r2SCAN meta-GGA gives the (010) facet of orthorhombic SrCaGa2 (#38) (4.1 Å thin film) a work function of 2.19 eV.